Calculated properties

| Formula | System | Functional | Remark | Zn 2p3/2 core-level binding energy (CLBE, from the surface's pre-adsorption vacuum level, aligned to one measured peak) [eV] |
|---|---|---|---|---|
| hydroxylated wurtzite ZnO(0001) (5.6 bridging OH/nm²) | surface Zn atom (bonded to 3 O, and to N of the adsorbate; 1.3 Å below the adsorbate-free surface's top heavy atom) beside intact adsorbed HNMe2, coverage 0.92 × 10¹⁴ cm⁻² | PBEsol ΔSCF on r²SCAN+rVV10 geometries | the slab has an unscreened polarization field; the slab's own field lowers the top's lines by roughly 0.2 eV against the substrate's; its calibration, in a metal, may not carry over; a bond of the surface opens | 1024.25 |